| Crystal | Symmetry | Theory | Remark | Unit-cell parameter a [Å] | Lattice parameter c [Å] | Crystal density [g/cm³] | Mean nearest-neighbour distance [Å] |
|---|---|---|---|---|---|---|---|
| Ba2FeNbO6 | P4/mmm | DFT (PBEsol) | not the ground state | 3.993 | 8.261 | 6.548 | 2.138 |